baddeleyite (zirconia), aluminum–chlorine defect pair (Al_Zr–Cl_O), charge -1, spin 1/2, on the O site with 3 Zr at a mean 2.09 Å, about C1 symmetry, nucleus: Zr with 7 O at 2.07 to 2.27 Å, 3.19 Å from the atom with the most spin
functional: PBEsol on HSE06 geometries
remark: hardly checked against measurements for such a metal; much of the isotropic part may be the PAW potential's error; the isotropic part is numerically unsure by about 3 MHz; the orbital term is left out, and may be large; the isotropic part lacks core polarization
isotropic component of the ⁹¹Zr hyperfine tensor: 24.9 MHz